Simulation summary

## PrH3 [C2/m], (82-1) surface
r²SCAN results
surface energy γ: 0.78 J/m²

## Mg12Cd2Zn4Ni3O21 [P-3m1]
r2SCAN+U results
bulk modulus B: 175 GPa

## HgThTe2 [Fm-3m]
r2SCAN+rVV10 results
E_f: -0.90 eV/atom

## FeCoPd4Be6 [P4/mmm]
r²SCAN results
atomic volume: 10.4 Å3/atom

## MgMo2O4 [I-4m2]
r²SCAN results
shear modulus: 67 GPa
Young modulus: 177 GPa

## Cu13CrGe3S16 [P-43n]
r²SCAN results
remark: the magnetic order is undecided
magnetic moment: 0.02 Bohr magnetons per atom

## Zn2OTe [P41212]
r2SCAN+rVV10 results
E_f: -0.90 eV/atom

## Ti2MoCr [Pmma]
r²SCAN results
atomic volume: 15.7 Å3/atom